Compound; Symmetry; Case; Method; Remark; Hole effective mass (harmonic mean over directions) [m_0]
2H-WSSe; -; -2% biaxial strain in the (0001) plane; LDA; -; 0.670
bismuth disulfide; C2/m, #12; -; PBE; doubtful; 0.299
Ca1 O6 Sr2 Te1; C2/m, #12; -; PBE; doubtful; 2.091
Ge1 O8 Si2 Sn1; Immm, #71; -; mBJ; -; 1.642